First-principles data

1. Nb2Rh4Zn3 (C2/m), neutral Rh vacancy, site 4i at 0.34 0 0.11, Rh-rich: DFT-r2SCAN defect formation energy 2.28 eV
2. Y3ScO6 (R-3), neutral Y vacancy (V_Y), yttrium-rich environment: DFT-r2SCAN defect formation energy 13.91 eV
3. Nb3Cr3N (Fd-3m), neutral Nb vacancy, Nb-rich: DFT-r2SCAN defect formation energy 3.94 eV
4. Ba2ScO4 (I4/mmm), neutral Ba vacancy (V_Ba), barium-rich environment: DFT-r2SCAN defect formation energy 7.26 eV
5. Sr2Pt3ZnSi4 (P-4m2), neutral Zn vacancy (V_Zn), zinc-rich environment: DFT-r2SCAN defect formation energy 0.97 eV
6. V7Al45 (C2/m), neutral Al vacancy (Vac_Al), under Al-rich conditions, 8j site with fractional coordinates 0.07, 0.32, 0.99: DFT-r2SCAN defect formation energy 1.14 eV
7. scheelite-type rubidium perrhenate, neutral Rb vacancy (V_Rb), rubidium-rich environment: DFT-r2SCAN defect formation energy 6.80 eV
8. La2O2(O2) (C2/m), neutral O vacancy, site 4i at 0.43 0 0.57, O-rich: DFT-r2SCAN defect formation energy 0.74 eV
9. Ca3ZnCoO6 (C2/c), neutral Ca vacancy, site 4e at 0 0.12 0.25, Ca-rich: r2SCAN+U defect formation energy 9.12 eV
10. HgSbAs (R3m), neutral As vacancy, As-rich: r2SCAN+rVV10 defect formation energy 1.13 eV
11. δ-Pd2Al3, neutral Pd vacancy (V_Pd), palladium-rich environment: DFT-r2SCAN defect formation energy 2.80 eV
12. CaZnSn (P63mc), neutral Zn vacancy (V_Zn), zinc-rich environment: DFT-r2SCAN defect formation energy 0.85 eV